crystal	case	theory	remark	energy relative to 0.875 perovskite BaTiO3 + 0.125 perovskite PbTiO3 [meV per formula unit]
Pb-substituted perovskite BaTiO3 (1 Pb on Ba sites per 8 formula units)	cell relaxed at zero pressure	DFT-LDA	not checked against measurements	5.3